LDA (VWN) gives LiTiPtGa (space group P-43m, #215) (remark: doubtful: it includes the strain energy of another functional's geometry) a total-energy difference E − E(ordered F-43m) of 259.7 meV per atom. BLYP gives ZrRuFeSn (space group P-43m, #215) (remark: doubtful: it includes the strain energy of another functional's geometry) a total-energy difference E − E(ordered F-43m) of -4.142 meV per atom.